First-principles data

formula	space group	system	theory	remark	result
Mg2Zn5S7	R3m	Cd substituting for Mg (site 2 of 2), 1 in 6	r2SCAN	-	ΔE$_{sub}$ 1.75 eV
Y3Pt2Ni	P4/mmm	-	HSE06	doubtful: it includes the strain energy of another functional's geometry	enthalpy of formation -1.01 eV per atom
Fe$_2$CoPt$_3$(110) surface	P2/m	d$_{slab}$ = 9.2 Å	r2SCAN+rVV10	-	near-Fermi-level density of states (DOS, window half-width ≈ 0.2 eV) 0.608 states/eV per atom; spin polarization near the Fermi level -55.51 %; largest local spin magnetic moment μ$_{spin}$ 3.450 μB
Ca$_4$Zr$_3$TaN$_8$	R$\bar{3}$m	phosphorus substitutional on nitrogen (PN) (next to 3 Ca and 3 Zr), 1/16 substitution	r2SCAN	-	lattice parameter along the a axis 6.609 Å; c-axis length 16.98 Å; average distance from the dopant site to its 6 nearest neighbors 2.516 Å; change in average atomic volume 3.701 %
Sc$_6$RuP$_2$	P31m	titanium substitutional on scandium (TiSc) (11-fold site), 1/18 substitution	HSE06	-	ΔE$_{sub}$ 0.22 eV
ZrTiSe2Te2	Pm	-	HSE06+D3(BJ)	doubtful: it includes the strain energy of another functional's geometry	enthalpy of formation -1.12 eV per atom
Ba$_3$CaMg	Cmcm	-	r2SCAN+SOC	-	near-Fermi-level density of states (DOS, window half-width ≈ 0.4 eV) 1.360 states/eV per atom
Ca$_2$VIr$_3$	P6$_3$/mmc	titanium substitutional on vanadium (Ti$_{\mathrm{V}}$), 1/6 substitution	HSE06	-	near-Fermi-level density of states (DOS, window half-width ≈ 0.4 eV) 0.505 states/eV per atom